{"compound": "α-cristobalite SiO₂(101) with a single-silanol density of 4.9 nm⁻²", "system": "band of the O-H stretch of hydrogen-bonded OH bonded to Si (the lower in wavenumber of 2 such; one mode per cell) at the reacting site after the step O-Ru(EtCp)* + N2H4 → O-Ru(NHNH2)* + EtCpH (earlier: Ru(EtCp)(dmpd) binds at O-H and loses dmpd as Hdmpd; dmpd = 2,4-dimethylpentadienyl), 1.6 nm² per periodic cell", "method": "r²SCAN+rVV10", "remark": "not checked against measurements; the product may have lower forms", "IR intensity per cell with the field normal to the surface [km/mol]": 550}
{"compound": "otherwise hydrogen-terminated Si(111) surface", "system": "band of the twist of SiH2 bonded to Cl and Si (one mode per cell) at the reacting site after the step SiH2Cl2(g) → SiH2Cl* + Cl* (at two neighbouring top atoms (bare Si and bare Si)), 1.2 nm² per periodic cell", "method": "PBEsol", "remark": "not checked against measurements; the product may have lower forms", "IR intensity per cell with the field normal to the surface [km/mol]": 0.2}